compound	symmetry	case	method	net magnetization [μB per atom]
CoPtNi2Al2	P4mm	(110) surface, 8.0 Å film	DFT (r2SCAN)	0.33